Calculated properties

With r2SCAN+rVV10, we obtain for a Li(100)/NiGe(001) stack an ideal work of separation of 2.38 J/m², a shortest nearest-neighbour distance across the interface of 2.43 Å and a contact potential difference of -1.53 eV.
With r2SCAN+rVV10, we obtain for a hexagonal NbN(10-10)/NbAs(103) stack an ideal work of separation of 1.15 J/m², a shortest nearest-neighbour distance across the interface of 1.93 Å and a contact potential difference of 0.689 eV.
Calculations on the SrAl4O7(110)/MgS(100) heterointerface with r2SCAN+rVV10 with HSE06 band edges yield a valence band offset ΔEv (positive if lower in MgS) of -1.57 eV and a conduction band offset ΔEc (positive if lower in MgS) of 0.185 eV.
Calculations on an YP(100)/TiC(100) stack, lattice match 2 with r2SCAN+rVV10 yield an ideal work of separation of 0.926 J/m², a shortest nearest-neighbour distance across the interface of 2.66 Å and a contact potential difference of -0.554 eV.
Calculations on the (113) surface of Ga6IrBa [No. 123] with DFT (r2SCAN) yield a WF of 3.53 eV.
With r2SCAN+rVV10, we obtain for a MgSe(100)/Si(111) stack, lattice match 3 a shortest nearest-neighbour distance across the interface of 2.44 Å.
With r2SCAN+rVV10, we obtain for a SrGa4(103)/Cs2S(101) stack a shortest nearest-neighbour distance across the interface of 2.34 Å and an interface dipole Δ of 2.54 eV.
With r2SCAN+rVV10, we obtain for an ilmenite-type CaSnO3(0001)/GaSe(0001) [P6_3/mmc] stack an ideal work of separation of 0.313 J/m², a shortest nearest-neighbour distance across the interface of 3.14 Å and an interface dipole Δ of -0.205 eV.
With r2SCAN+rVV10 with HSE06 band edges, we obtain for the AgScO2(01-12)/SnTe(100) heterointerface a valence band offset ΔEv (positive if lower in SnTe) of -2.55 eV and a conduction band offset ΔEc (positive if lower in SnTe) of 0.715 eV.
Calculations on La on an InAlAs2(110) substrate with DFT (r2SCAN) yield an interface energy per unit area of -3.42 J/m².
With r2SCAN+rVV10 with HSE06 band edges, we obtain for a film of Pt3Ge(112) on SiC(110) [F-43m] (remark: this method failed a lab check: a barrier's change between two metals on one substrate) an n-type Schottky barrier height of 0.915 eV and a p-type Schottky barrier height of 1.31 eV.
With r2SCAN+rVV10, we obtain for Pnma BiF3(100) on F-43m InP(111)A, fit 2 an ideal work of separation of 0.844 J/m², a shortest nearest-neighbour distance across the interface of 2.15 Å and an interface dipole Δ of 0.230 eV.
Calculations on the LiI(100)/monoclinic Ga2O3(100) heterointerface with r2SCAN+rVV10 with HSE06 band edges yield a valence band offset ΔEv (positive if lower in Ga2O3) of 2.73 eV and a conduction band offset ΔEc (positive if lower in Ga2O3) of 3.52 eV.
Calculations on a RhSi(100)/monoclinic HfO2(11-1) stack with r2SCAN+rVV10 yield a shortest nearest-neighbour distance across the interface of 1.69 Å and an interface dipole Δ of 0.644 eV.
Calculations on a rhombohedral Ga2O3(01-12)/cubic ZrO2(110) stack with r2SCAN+rVV10 yield an ideal work of separation of 2.02 J/m², a shortest nearest-neighbour distance across the interface of 1.88 Å and an interface dipole Δ of 0.977 eV.
With r2SCAN+rVV10, we obtain for an Al(110)/Rb2Se(110) stack, lattice match 3 (remark: this method failed a lab check: work of separation) an ideal work of separation of 0.748 J/m².
Calculations on a film of CoSi(110) on InP(110) with r2SCAN+rVV10 with HSE06 band edges (remark: this method failed a lab check: a barrier's change between two metals on one substrate) yield an n-type Schottky barrier height of 0.207 eV and a p-type Schottky barrier height of 1.17 eV.
With DFT (r2SCAN), we obtain for the (11-20) surface of GaNi16La2 [No. 160] a γ_surf of 1.84 J/m².
Calculations on the CaZn2P2(10-11)/Xe(111) heterointerface with r2SCAN+rVV10 with HSE06 band edges yield a valence band offset ΔEv (positive if lower in Xe) of 4.29 eV and a conduction band offset ΔEc (positive if lower in Xe) of -1.18 eV.
With HSE06 with spin–orbit coupling, we obtain for the Ge/Zn0.5Cd0.5S0.5Se0.5 interface, (110) orientation, at the in-plane lattice constant of GaAs (remark: this method failed a lab check: barrier for electrons) a conduction band offset ΔEc (positive if lower in Ge) of -0.245 eV.
Calculations on an Au(110)/Pb3O4(100) stack with r2SCAN+rVV10 (remark: this method failed a lab check: work of separation) yield an ideal work of separation of 0.841 J/m².
Calculations on the InP/In0.4375Ga0.5625P0.5Sb0.5 interface, (001) orientation, at the in-plane lattice constant of InP with HSE06 with spin–orbit coupling yield a conduction band offset ΔEc (positive if lower in InP) of 0.247 eV, a valence band offset ΔEv (positive if lower in In0.4375Ga0.5625P0.5Sb0.5) of -0.754 eV, a computed energy gap of InP of 1.38 eV and a computed energy gap of In0.4375Ga0.5625P0.5Sb0.5 of 0.878 eV.
Calculations on a CaMg2As2(10-11)/Mg2V2O7(010) stack with r2SCAN+rVV10 yield an ideal work of separation of 0.736 J/m², a shortest nearest-neighbour distance across the interface of 1.99 Å and an interface dipole Δ of -0.998 eV.
Calculations on a ZrH2(101)/Al(100) stack with r2SCAN+rVV10 yield an ideal work of separation of 2.16 J/m², a shortest nearest-neighbour distance across the interface of 2.09 Å and a contact potential difference of -0.489 eV.